First-principles data

1. TiWCu intermetallic (space group No. 129): optPBE-vdW E_form -0.13 eV per atom
2. TiPtCu2 intermetallic (space group No. 123): OFR2 E_form -0.30 eV per atom